DFT results

Calculations on monoclinic Co6Ni2PtTi3 (#12) with DFT-PBEsol yield an average volume per atom of 11.6 Å³/atom.

With r²SCAN+rVV10, we obtain for tetragonal NiPdPt2 (#123) an average volume per atom of 14.0 Å³/atom.